Crystal & Symmetry & Theory & Excess enthalpy over a mechanical mixture of Cm In2GaTeSe2 and Cm In2AlTeSe2 [meV atom⁻¹] \\
\hline
In4AlGaTe2Se4 & #8 & HSE06+D3 & 5.762 \\